Calculated properties

Formula; Symmetry; Case; Method; Remark; Magnetic moment [μB/atom]
Ba₃SrNi₂P₂O₁₂; P4̄m2, no. 115; -; AM05; -; 0.3
Sc₄RhCo₂Cd; R3̄m, no. 166; -; r2SCAN meta-GGA; -; 0.2
YFeZn5; P4/mmm; -; r2SCAN meta-GGA; not the ground state; 0.0
MnPd₃Zn₄; P4/mmm, no. 123; +2% equibiaxial strain in (001), other strain components zero; r2SCAN meta-GGA; -; 0.4
Ta₃NbCo₈Ga₄; Pm3̄m, no. 221; ferromagnetic (111) planes stacked antiferromagnetically; MS-B86bl; -; 0.0
RuFeCoGa; F-43m; -; r2SCAN-L; -; 1.1
Mn4NbGa3; I4/mmm; -; SCAN; -; 1.5
MnPt₂Sb; I4/mmm, no. 139; fixed MnRh₂Sb cell; DFT (PBEsol); -; 1.0
trirutile WV₂O₆; -; uniaxial strain ε = -1.5% along [100]; HSE06 hybrid DFT; -; 0.4
MnRhCoSi; F4̄3m, no. 216; (001) in-plane biaxial strain of -3%; DFT (PBEsol); -; 1.2
FeRhCu; P4/nmm, no. 129; -; r2SCAN meta-GGA; -; 1.0
CeInOSe₂; P4/nmm, no. 129; -; DFT (PBEsol); -; 0.1